First-principles data

When breakdown of P(CH₃)₂ already adsorbed on copper (111) into PCH₃* and CH₃* is calculated with rev-vdW-DF2, the C–P distance in the transition state, breaking bond is 2.53 Å, the modulus of the imaginary harmonic frequency of the transition structure on a rigid slab is 201 cm-1, the net adsorbate charge at the transition state from Bader analysis is -0.19 e and the zero-point energy contribution to the forward activation barrier is -0.05 eV.